DFT results

Compound; Symmetry; System; Method; Remark; Result
O-site N dopant in amorphous InGaZnO (In/Ga/Zn = 3/1/1); -; at an O site originally bonded to Zn at 1.92 Å, In at 2.06 Å, In at 2.08 Å; HISS; "a learned potential made the glass; not checked against measurements, and a related check on crystals missed; a single hole may be bound too weakly; one site in one model; includes a lasting rearrangement of the glass"; "donor ionization energy (0/+1) 0.97 eV; (0/+1) thermodynamic transition level above the valence band edge 2.06 eV"
cuprite (cuprous oxide); -; (V_Cu–H_i) defect complex, charge 0, C3v symmetry, local vibrational mode: the highest of 5, mainly a stretch of O-H; DFT (r2SCAN); may depend on the cell's size and k-points; "harmonic frequency ω 2469 1/cm; harmonic vibrational frequency of the deuterated defect (H → D) 1817 1/cm; harmonic vibrational frequency with ¹⁸O substituted for ¹⁶O at an O site 1.03 Å from the defect H atom 2458 1/cm"
bilayer of ZrSSe (S-Zr-Se from the bottom) on ZrSSe (Se-Zr-S from the bottom) in AcB CaB stacking; -; sites lettered from the bottom, anions in capitals; HSE06 on r²SCAN+rVV10 geometries; not checked against measurements; calculated bandgap energy 1.43 eV
sapphire (alumina); -; (Hf_Al–V_Al) defect complex, charge -1, spin 1/2, about C1 symmetry, nucleus: Al with 6 O at 1.88 to 1.94 Å, part of the defect, 3.66 Å from the atom with the most spin; DD-PBE0 on HSE06 geometries; -; "²⁷Al quadrupolar coupling constant 4.06 MHz; spin-up minus spin-down electron count in the atom's Voronoi cell 0.000 electrons"
silicon (100) surface in the 2×1 reconstruction with one hydrogen atom at each end of every dimer; -; "etch step (*Si)2(*SiH)SiH + H2O2(g) → (*Si)(*SiH)SiH(OH) + *Si(OH) (H2O2 breaking the Si-Si back bond; doped with P; P in place of a subsurface Si, two bonds from the site), 1.18 nm² cell"; rev-vdW-DF2//r²SCAN+rVV10; "not checked against measurements; a state is metallic, and so sensitive to the k-mesh; for very heavy doping, and the dopant's effect is uncertain by about 0.1 eV"; product energy minus the sum of the isolated reactant energies -3.78 eV
a-InGaZnO (In:Ga:Zn = 2:3:1); -; "O atom (bonded to 2 In and 1 Zn; 2.86 Å from the defect) at an O vacancy holding one H (charge -1; as H on metal; the missing O was bonded to 3 In; nearest metals In at 1.8 Å, In at 2.3 Å, In at 2.5 Å, Zn at 2.9 Å and Ga at 3.0 Å)"; LAK on r²SCAN geometries; "such values missed their lab check; a learned potential made the glass; metals trap two of the electrons, and in HSE06 such forms are almost never as stable as charge +1"; oxygen-17 quadrupolar coupling C_Q 5.84 MHz
the aqueous cleavage of the Si-Si bond of SiH(OSiH3)(SiH3)-SiH3 (a cluster model of silicon's native oxide) by water (helped by NH3); -; 3 further explicit waters, etchant at 1 mol/L, associative path; ωB97M-V/SMD//B3LYP-D4; this method missed its lab check; "effective activation Gibbs energy at 25 °C (maximum rise above the lowest preceding minimum, reactants included) 51.9 kJ mol⁻¹; per-bond log10 TST rate (rate in s⁻¹) for 1 M etchant at T = 25 °C 3.7; common logarithm of the per-bond second-order rate constant k_2 in L mol⁻¹ s⁻¹ (Eyring theory, 25 °C, infinite dilution) 3.7"
4H-SiC; P63mc; N on C's site next to interstitial N, in its lowest form at each charge; hybrid DFT (HSE06); not checked against measurements; "ΔV_rel (q = +1, E_F = E_V) 8.1 Å³; ΔV_rel (q = +1, E_F = E_C) 8.5 Å³; strain derivative of the defect formation energy, dE_f/dε, for biaxial tension in the (001) plane, q = +1, E_F at the VBM -286 meV/%; lowest slope of formation energy vs. tensile strain among defect orientations, uniaxial stress along [100], charge +1, Fermi level at the valence band maximum -169 meV/%; max ∂E_form/∂ε for [100] uniaxial stress, tension positive, maximum taken over orientations, charge state q = +1, ε_F = VBM -2 meV/%"